BN (F-43m), Cu on B's site, charge +1, spin 3/2, about Td symmetry, nucleus: B with 4 N at 1.55 to 1.57 Å, 4.44 Å from the atom with the most spin, mean of 12 alike
functional: r²SCAN on HSE06 geometries
remark: in a test radical the isotropic part was over 25% off the all-electron value
isotropic ¹¹B hyperfine coupling constant: -0.97 MHz
axial part b of the boron-11 hyperfine tensor (where A∥ = a + 2b): 0.27 MHz